Formula & Symmetry & Case & Method & Remark & Result \\
\hline
ordered Hf$_{0.25}$Zr$_{0.75}$N & P4/mmm & +1.2% biaxial strain in the (001) plane & PBE & doubtful & energy relative to the unstrained cell 5.590 meV/atom \\
zinc-blende GaSb & F-43m & +4.5% biaxial strain in the (001) plane, other dimensions held & PBEsol & - & energy relative to the unstrained cell 36.29 meV/atom; mean in-plane stress, positive in tension 4.337 GPa \\
rubidium calcium hydride (Rb$_{2}$CaH$_{4}$) & I4/mmm & -1% biaxial strain in the (110) plane & PET-MAD-S 1.6 (machine-learned potential) & - & energy relative to the unstrained cell 0.546 meV/atom; mean in-plane stress, positive in tension -0.425 GPa \\
strontium hafnium titanium oxide (Sr$_{3}$HfTi$_{2}$O$_{9}$) & P4/mmm & +1.6% biaxial strain in the (110) plane, other dimensions held & r2SCAN & - & energy relative to the unstrained cell 8.090 meV/atom; mean in-plane stress, positive in tension 6.542 GPa \\
ferruccite (sodium tetrafluoroborate) & Cmcm & +1% biaxial strain in the (100) plane & SevenNet-0+D3(BJ) (machine-learned potential) & - & energy relative to the unstrained cell 0.512 meV/atom; mean in-plane stress, positive in tension 0.668 GPa \\
HfSn$_{2}$Te$_{3}$S$_{2}$Se & - & sheet, +0.5% biaxial strain in its plane & PET-MAD-S 1.6 (machine-learned potential) & - & energy relative to the unstrained cell 0.458 meV/atom; mean in-plane stress, positive in tension 0.330 N/m \\
ordered Hf$_{0.5}$Ti$_{0.5}$O$_{2}$ & I$\bar{4}$m2 & +2% biaxial strain in the (001) plane, other dimensions held & PET-OMat-S (machine-learned potential) & - & energy relative to the unstrained cell 13.85 meV/atom; mean in-plane stress, positive in tension 8.127 GPa \\
ordered AlP$_{0.5}$As$_{0.5}$ & Cm & +1% uniaxial strain along [100], other dimensions held & rev-vdW-DF2 & doubtful: it includes the strain energy of another functional's geometry & energy relative to the unstrained cell -0.518 meV/atom \\
strontium titanium ruthenium oxide (Sr$_{2}$TiRuO$_{6}$) & I4/m & -1.2% biaxial strain in the (001) plane & SevenNet-0 (machine-learned potential) & - & energy relative to the unstrained cell 2.611 meV/atom; mean in-plane stress, positive in tension -2.874 GPa \\
intermetallic MnFe$_{3}$ & P4/mmm & +3% biaxial strain in the (100) plane & PET-OMat-S (machine-learned potential) & - & energy relative to the unstrained cell 13.38 meV/atom; mean in-plane stress, positive in tension 6.271 GPa \\
scandium indium aluminum nitride (ScInAl$_{2}$N$_{4}$) & Pm & +1.5% biaxial strain in the (100) plane & SevenNet-l3i5+D3(BJ) (machine-learned potential) & - & energy relative to the unstrained cell 4.685 meV/atom; mean in-plane stress, positive in tension 3.929 GPa \\
hafnium tungsten oxide (HfWO$_{4}$) & P2$_{1}$ & +3% biaxial strain in the (001) plane & PBE & - & energy relative to the unstrained cell 18.51 meV/atom; mean in-plane stress, positive in tension 9.405 GPa \\